Computed values

[r2SCAN meta-GGA] Ti4ZrCu [P4/mmm]: formation enthalpy = -0.02 eV/atom
[LAK] ZrAu [P4/nmm]: formation enthalpy = -0.56 eV/atom